An In$_\text{Sn}$ center in SnPd$_4$Ca$_2$Si$_3$ in P$\bar{4}$m2, tetragonal (sublattice concentration 1/4) was studied in MVS, where its DOS within ~0.4 eV of E$_F$ equals 0.431 states/eV per atom.
Within DFT (LDA), Pd$_2$SrS$_4$ in P2$_1$/m, monoclinic is found to have a theoretical max. energy gap near E$_F$ of 0.761 eV and a theoretical E$_{LUMO}$ − E$_{HOMO}$ of 0.761 eV.
V$_2$Ta$_3$C$_5$ in I4/mmm, tetragonal was studied in DFT (r2SCAN), where its V/N equals 10.4 A^3/atom.
Cu$_8$Si in I4/mmm, tetragonal was studied in PET-OMat-S (machine-learned potential), where its G$_H$ equals 49.29 GPa, its VRH Young's modulus equals 132.7 GPa, its C$_{11}$ equals 232.7 GPa, its C$_{12}$ equals 71.87 GPa, its C$_{13}$ equals 127.4 GPa and its C$_{33}$ equals 177.2 GPa.
Within DFT (r2SCAN), a (110)-oriented AlFe$_2$Cr surface in P4/mmm, tetragonal (7.8 Å thick layer) (remark: doubtful) is found to have a work function φ of 4.41 eV.
Within OFR2, GaRh$_2$Ir$_4$Mo in P4/mmm, tetragonal is found to have a ΔH$_f$ of -0.31 eV/atom.
a (11$\bar{2}$0)-oriented Hf$_2$S$_3$ surface in R$\bar{3}$, rhombohedral (12.1 Å thick layer) was studied in HISS (remark: doubtful: it includes the strain energy of another functional's geometry), where its surface energy equals 0.85 J/m^2.
Within DFT (r2SCAN), Sn substituting for Pb in K2H6PbO6 in R-3 (1 in 4) (remark: doubtful) is found to have a c of 12.77 angstrom.